| compound | space group | functional | result |
|---|---|---|---|
| NdCu2In | Fm-3m | r2SCAN | mean Bader charge on neodymium atoms 1.35 e; mean Bader charge on copper atoms -0.57 e; mean Bader charge on indium atoms -0.22 e |
| As1 Rh2 Sb1 | P2₁/m | r2SCAN | mean Bader charge on rhodium atoms -0.28 e; mean Bader charge on antimony atoms 0.49 e; mean Bader charge on arsenic atoms 0.07 e |
| thallium(I) oxalate | P2₁/c | r2SCAN | mean Bader charge on thallium atoms 0.80 e; mean Bader charge on carbon atoms 1.73 e; mean Bader charge on oxygen atoms -1.27 e |
| Y5Fe2Ag | I4/mcm | r2SCAN | mean Bader charge on yttrium atoms 1.26 e; mean Bader charge on iron atoms -1.97 e; mean Bader charge on silver atoms -2.37 e |